Sr2RhH6 (No. 225)
functional: anisotropic Eliashberg theory in r²SCAN
superconducting temperature by anisotropic Eliashberg theory in r2SCAN: 0.0 K